Calculated properties

Task: estimate the DFT-r2SCAN result for YNiAl11 (space group C2/m).
Answer: volume 16.5 Å³ per atom

Task: estimate the r²SCAN+rVV10 result for KInAs (space group C2/m).
Answer: quadrupole coupling size (In) 117 MHz, highest NQR line (In) 18.7 MHz, field gradient Vzz (As) 4.60 ×10²¹ V/m², field gradient's asymmetry (As) 0.73, quadrupole coupling size (As) 34.6 MHz and highest NQR line (As) 18.8 MHz

Q: What does DFT-r2SCAN give for AlB2-type BaGa2?
A: The theoretical band gap is 0.00 eV.

Task: estimate the DFT-r2SCAN result for the 119Sn Mössbauer spectrum of La2ZnSnO6 (space group R-3).
Answer: isomer shift against CaSnO3 or SnO2 (Sn) 0.16 mm/s, quadrupole splitting (Sn) -0.17 mm/s, field gradient Vzz (Sn) 2.04 ×10²¹ V/m² and field gradient's asymmetry (Sn) 0.00

Task: estimate the DFT-r2SCAN result for La2Y5 (space group C2/c).
Answer: mean Bader basin volume (La) 38.1 Å³ and mean Bader basin volume (Y) 34.0 Å³

Q: What does DFT-HSE06 give for anti-cotunnite Mg2Sn?
A: The theoretical band gap is 0.00 eV.
As measured, Mg2Sn (antifluorite, Fm-3m) has a band gap of 0.21 eV (298 K).

Q: What does r²SCAN+rVV10 give for ScTe5 (space group Cm)?
A: The colour CIELAB (L*) is 74, the colour CIELAB (a*) is 1, the colour CIELAB (b*) is -1 and the colour CIELAB (C*) is 1.

Q: What does DFT-r2SCAN give for Sc3Ir2PdAl3 (space group P-62m)?
A: The resistivity times mean free path along worst axis is 35.5 ×10⁻¹⁶ Ω m².

Task: estimate the r²SCAN+rVV10 result for CeS2I2 (space group C2/m).
Answer: mean Bader basin volume (Ce) 19.0 Å³, mean Bader basin volume (S) 28.5 Å³ and mean Bader basin volume (I) 47.0 Å³

Q: What does DFT-r2SCAN give for Ti5Sb3P (space group P63/mcm)?
A: The resistivity times mean free path along worst axis is 21.1 ×10⁻¹⁶ Ω m².

Task: estimate the r²SCAN+rVV10 result for Zr3BiTe (space group P21/m).
Answer: mean Bader basin volume (Zr) 18.7 Å³, mean Bader basin volume (Bi) 32.3 Å³ and mean Bader basin volume (Te) 34.5 Å³

Q: What does DFT-r2SCAN give for Gd3Pd2 (space group P21/c)?
A: The shear modulus is 18.4 GPa, the Young's modulus is 51.0 GPa, the Poisson ratio is 0.38, the density is 9.27 g/cm³, the hydrostatic bulk modulus is 71.6 GPa and the universal anisotropy index is 0.70.